Computed values

At the rev-vdW-DF2//r²SCAN+rVV10 level, the reaction O-SiCl3* + H2O + H2O → O-SiCl2(OH)* + HCl + H2O (co-reactant's ligand exchange; following O-H* + SiCl4 → O-SiCl3* + HCl; the grafted Si is bonded to one O of the surface) on α-cristobalite SiO$_2$(101) terminated by 4.9 non-geminal single silanol groups per nm² (1.63 nm² supercell) (remark: not checked against measurements) shows a co-adsorption energy of both molecules before reaction (negative if bound) of -1.42 eV, a reaction energy (from the separated reactants to the separated products) of -0.09 eV, a reaction energy (from the separated reactants to the separated products, at the best site found) of -0.42 eV, a reaction energy (from the separated reactants to the adsorbed products, before desorption) of -1.06 eV and a desorption energy of both gaseous products of 0.97 eV.